{"formula": "Ga-Zn-O in the amorphous phase (Ga:Zn at. ratio 1:5)", "case": "Zn atom (bonded to 4 O; 3.78 Å from the defect) at an O vacancy (charge +2; the missing O was bonded to 1 Ga and 2 Zn; nearest metals Ga at 2.4 Å, Zn at 2.7 Å, Zn at 2.7 Å, Zn at 2.7 Å and Zn at 2.8 Å)", "xc": "r2SCAN", "remark": "such values missed their lab check; a learned potential made the glass", "quadrupole coupling C_Q of ⁶⁷Zn [MHz]": 28.9, "field-gradient asymmetry η": 0.28}
{"formula": "a-InGaZnO (In:Ga:Zn = 2:3:1)", "case": "Zn atom (bonded to 4 O; 2.33 Å from the defect) at interstitial H (charge -1; as a hydroxyl; nearest metals Zn at 2.3 Å, Ga at 2.5 Å, In at 2.7 Å, In at 3.0 Å and Ga at 3.1 Å)", "xc": "HSE06 on r²SCAN geometries", "remark": "such values missed their lab check; a learned potential made the glass; it may ionize in a larger cell; metals trap two of the electrons, and in HSE06 such forms are almost never as stable as charge +1; includes a lasting rearrangement of the glass", "quadrupole coupling C_Q of ⁶⁷Zn [MHz]": 41.6}
{"formula": "amorphous In-Zn oxide (In:Zn = 1:2)", "case": "Zn atom (bonded to 4 O; 2.93 Å from the defect) at interstitial H (charge -1; as a hydroxyl; nearest metals Zn at 2.5 Å, In at 2.8 Å, Zn at 2.9 Å, Zn at 3.1 Å and In at 3.1 Å)", "xc": "HSE06 on r²SCAN geometries", "remark": "such values missed their lab check; a learned potential made the glass; it may ionize in a larger cell; metals trap two of the electrons, and in HSE06 such forms are almost never as stable as charge +1; the sign means little, as η is near 1", "quadrupole coupling C_Q of ⁶⁷Zn [MHz]": 14.3}
{"formula": "a-InGaZnO (In:Ga:Zn = 1:1:2)", "case": "Zn atom (bonded to 4 O; 1.97 Å from the defect) at an O vacancy (charge 0; the missing O was bonded to 1 In and 2 Zn; nearest metals Zn at 1.9 Å, Zn at 2.0 Å, Ga at 2.7 Å, In at 2.7 Å and Zn at 3.5 Å)", "xc": "LAK on r²SCAN geometries", "remark": "such values missed their lab check; a learned potential made the glass", "quadrupole coupling C_Q of ⁶⁷Zn [MHz]": 21.2}
{"formula": "a-InGaZnO (In:Ga:Zn = 5:1:6)", "case": "Zn atom (bonded to 4 O; 2.83 Å from the defect) at an O vacancy holding one H (charge +1; as H on metal; the missing O was bonded to 2 In and 2 Zn; nearest metals Zn at 1.7 Å, In at 2.0 Å, In at 2.6 Å, Zn at 2.8 Å and Zn at 3.0 Å)", "xc": "r2SCAN", "remark": "such values missed their lab check; a learned potential made the glass", "quadrupole coupling C_Q of ⁶⁷Zn [MHz]": 43.5, "field-gradient asymmetry η": 0.39}
{"formula": "In-Zn-O in the amorphous phase (In:Zn at. ratio 1:5)", "case": "Zn atom (bonded to 4 O; 3.53 Å from the defect) at interstitial H (charge -1; as H on metal; nearest metals In at 1.8 Å, Zn at 2.7 Å, In at 2.8 Å, Zn at 2.9 Å and Zn at 2.9 Å)", "xc": "r2SCAN", "remark": "such values missed their lab check; a learned potential made the glass; usually not the lowest form at this charge; includes a lasting rearrangement of the glass", "quadrupole coupling C_Q of ⁶⁷Zn [MHz]": 10.7, "field-gradient asymmetry η": 0.49}
{"formula": "In-Zn-O in the amorphous phase (In:Zn at. ratio 1:3)", "case": "Zn atom (bonded to 4 O; 3.76 Å from the defect) at interstitial H (charge +1; as a hydroxyl; nearest metals Zn at 2.2 Å, Zn at 2.3 Å, Zn at 2.5 Å, Zn at 2.7 Å and Zn at 2.7 Å)", "xc": "r2SCAN", "remark": "such values missed their lab check; a learned potential made the glass", "quadrupole coupling C_Q of ⁶⁷Zn [MHz]": 18.1, "field-gradient asymmetry η": 0.37}
{"formula": "a-InGaZnO (In:Ga:Zn = 2:1:2)", "case": "Zn atom (bonded to 4 O; 3.77 Å from the defect) at interstitial H (charge +1; as a hydroxyl; nearest metals Zn at 2.4 Å, Zn at 2.5 Å, Zn at 2.5 Å, In at 2.6 Å and In at 3.0 Å)", "xc": "r2SCAN", "remark": "such values missed their lab check; a learned potential made the glass; includes a lasting rearrangement of the glass", "quadrupole coupling C_Q of ⁶⁷Zn [MHz]": 20.9, "field-gradient asymmetry η": 0.82}